At the HSE06 level, Ta$_{2}$ScYO$_{8}$ (No. 1) (remark: doubtful: it includes the strain energy of another functional's geometry) shows a mixing energy relative to ScTaO$_{4}$ and YTaO$_{4}$ in the Pc structure of 30.87 meV per atom.